Calculated properties

Co2IrZn (P4/mmm) / SevenNet-0 (machine-learned potential) (remark: without LO-TO splitting) / ω_max(Γ) 218 1/cm
BaSr2NiS3O (C2/c) / DFT (PBEsol) / ρ_calc 4.318 g/cc / mean nearest-neighbour distance 2.323 angstrom / a 12.84 angstrom / b-axis lattice constant 9.025 angstrom / c-axis length 7.387 angstrom / lattice angle β of the conventional cell 119.7 degrees
CaY3Pt4Cd2 (C2) / DFT (r2SCAN) / N(E) within ~0.2 eV of EF 0.522 states/eV per atom
Cu2Te2S (C2/m), under biaxial strain of +3% in the (001) plane / DFT (r2SCAN) / a 17.23 angstrom / b-axis lattice constant 4.071 angstrom / c-axis length 6.571 angstrom / ρ_calc 5.986 g/cc / mean nearest-neighbour distance 2.407 angstrom / shortest S–X distance (X in the first shell) 2.299 angstrom
Rh3Al2In (P4/mmm) / PET-OMat-S (machine-learned potential) / wavenumber of the lowest-lying optical phonon at the Brillouin zone centre (negative if imaginary) 83.08 1/cm
Mg2Sc2MoWO8 (C2/m), 15 GPa / DFT (PBEsol) (remark: not the ground state; without LO-TO splitting) / ω_max(Γ) 739 1/cm
SrAg3Si2 (P6/mmm) / SevenNet-0 (machine-learned potential) (remark: without LO-TO splitting) / ω_max(Γ) 270 1/cm
t-hafnium oxide / hybrid DFT (HSE06) / calculated band-gap energy 6.4 eV [experimental value: HfO2 (monoclinic, P21/c): band gap 5.7 eV]